DFT results

With DFT-r2SCAN, we obtain for a (210) slab of Co2GaAl (space group Fm-3m, #225) a vacuum work function of 4.4 eV.